1. 3C-SiC (space group F-43m), Fe on Si's site, charge +2, 2 unpaired electrons: DFT (PBEsol) (remark: from a small supercell, whose images affect the defect strongly) distance from Fe to C (the 4 nearest C) 1.86 Å, stretching force constant between Fe and C (the 4 nearest C) 10.5 eV/Å²